First-principles data

1. Hf2Ti2Fe3Ir (P4mm, tetragonal), (2,2) superlattice: LDA (remark: doubtful) G_H 70.76 GPa, Young's modulus (Voigt–Reuss–Hill average) 191.6 GPa, Γ-point frequency of the computational cell's topmost phonon branch 346.5 1/cm, Poisson's ratio from the Hill-averaged bulk and shear moduli 0.354, longitudinal sound velocity v_l (polycrystalline) 5.055 km/s, v_t (polycrystal) 2.405 km/s
2. Yb2PdPtSb2 (P-4m2, tetragonal), (1,1) superlattice: r²SCAN G_H 37.03 GPa, Young's modulus (Voigt–Reuss–Hill average) 97.50 GPa, Poisson's ratio from the Hill-averaged bulk and shear moduli 0.317, longitudinal sound velocity v_l (polycrystalline) 3.638 km/s, v_t (polycrystal) 1.885 km/s, Debye temperature derived from elastic moduli 218.8 K
3. Zr4Co3Ga (P4/mmm): MACE-MPA-0 (machine-learned potential) G_H 32.57 GPa, Young's modulus (Voigt–Reuss–Hill average) 89.72 GPa, elastic tensor component C11 162.5 GPa, elastic tensor component C12 91.97 GPa, elastic tensor component C13 101.1 GPa, elastic tensor component C33 189.0 GPa
4. Cd2SeS (P3m1), 1 + 1 superlattice: PBEsol G_H 15.94 GPa, Young's modulus (Voigt–Reuss–Hill average) 43.70 GPa, Poisson's ratio from the Hill-averaged bulk and shear moduli 0.371, longitudinal sound velocity v_l (polycrystalline) 3.841 km/s, v_t (polycrystal) 1.740 km/s, Debye temperature derived from elastic moduli 195.9 K
5. Ta2Nb2FePt (Cmmm, orthorhombic), (2,2) superlattice: SevenNet-0 (machine-learned potential) G_H 37.85 GPa, Young's modulus (Voigt–Reuss–Hill average) 107.6 GPa, Poisson's ratio from the Hill-averaged bulk and shear moduli 0.422, longitudinal sound velocity v_l (polycrystalline) 4.596 km/s, v_t (polycrystal) 1.691 km/s, Debye temperature derived from elastic moduli 223.6 K
6. Cd2SiGeN4 (I-4), 1 + 1 superlattice: PET-OMAD-S (machine-learned potential) G_H 72.97 GPa, Young's modulus (Voigt–Reuss–Hill average) 191.1 GPa, Γ-point frequency of the computational cell's topmost phonon branch 821.9 1/cm, Poisson's ratio from the Hill-averaged bulk and shear moduli 0.309, longitudinal sound velocity v_l (polycrystalline) 6.425 km/s, v_t (polycrystal) 3.374 km/s
7. MoWPt4Co2 (Amm2, orthorhombic), (1,1) superlattice: SevenNet-l3i5 (machine-learned potential) G_H 48.27 GPa, Young's modulus (Voigt–Reuss–Hill average) 135.8 GPa, Γ-point frequency of the computational cell's topmost phonon branch 199.6 1/cm, Poisson's ratio from the Hill-averaged bulk and shear moduli 0.407, longitudinal sound velocity v_l (polycrystalline) 4.249 km/s, v_t (polycrystal) 1.684 km/s
8. TaNbFe4Pt2 (P4/mmm, tetragonal), (1,1) superlattice: PET-OMat-S (machine-learned potential) G_H 78.81 GPa, Young's modulus (Voigt–Reuss–Hill average) 183.0 GPa, elastic tensor component C11 165.4 GPa, elastic tensor component C12 98.09 GPa, elastic tensor component C13 49.02 GPa, elastic tensor component C33 117.7 GPa
9. CsKAu2Cl8 (C2, monoclinic), (1,1) superlattice: PET-OMAD-S+D3(BJ) (machine-learned potential) G_H 5.23 GPa, Young's modulus (Voigt–Reuss–Hill average) 14.03 GPa, Γ-point frequency of the computational cell's topmost phonon branch 358.8 1/cm, Poisson's ratio from the Hill-averaged bulk and shear moduli 0.341, longitudinal sound velocity v_l (polycrystalline) 2.228 km/s, v_t (polycrystal) 1.094 km/s
10. K2Au4AsP (Pc, monoclinic), (2,2) superlattice: PET-OMat-S (machine-learned potential) (remark: doubtful: it relaxed to a cell whose proportions differ from the given one's by over 8%) G_H 4.81 GPa, Young's modulus (Voigt–Reuss–Hill average) 13.54 GPa, Poisson's ratio from the Hill-averaged bulk and shear moduli 0.407, longitudinal sound velocity v_l (polycrystalline) 2.244 km/s, v_t (polycrystal) 0.890 km/s, Debye temperature derived from elastic moduli 93.42 K
11. Cu2AlGaO4 (P-3m1, trigonal), (1,1) superlattice: PBEsol G_H 71.71 GPa, Young's modulus (Voigt–Reuss–Hill average) 189.2 GPa, Γ-point frequency of the computational cell's topmost phonon branch 773.6 1/cm, Poisson's ratio from the Hill-averaged bulk and shear moduli 0.320, longitudinal sound velocity v_l (polycrystalline) 6.860 km/s, v_t (polycrystal) 3.533 km/s
12. CoPdPt6Si4 (Pm, monoclinic): PET-OMat-S (machine-learned potential) G_H 32.85 GPa, Young's modulus (Voigt–Reuss–Hill average) 92.71 GPa, Γ-point frequency of the computational cell's topmost phonon branch 449.3 1/cm, Poisson's ratio from the Hill-averaged bulk and shear moduli 0.411, longitudinal sound velocity v_l (polycrystalline) 3.974 km/s, v_t (polycrystal) 1.544 km/s
13. Sc2AsBi (R-3m, rhombohedral): PET-OMat-S (machine-learned potential) G_H 32.98 GPa, Young's modulus (Voigt–Reuss–Hill average) 85.26 GPa, elastic tensor component C11 104.4 GPa, elastic tensor component C12 37.35 GPa, elastic tensor component C13 58.61 GPa, elastic tensor component C33 102.2 GPa
14. Y2NiRh (Pmmn), 2 + 2 superlattice: SevenNet-0 (machine-learned potential) G_H 21.56 GPa, Young's modulus (Voigt–Reuss–Hill average) 59.86 GPa, Poisson's ratio from the Hill-averaged bulk and shear moduli 0.388, longitudinal sound velocity v_l (polycrystalline) 4.311 km/s, v_t (polycrystal) 1.844 km/s, Debye temperature derived from elastic moduli 220.7 K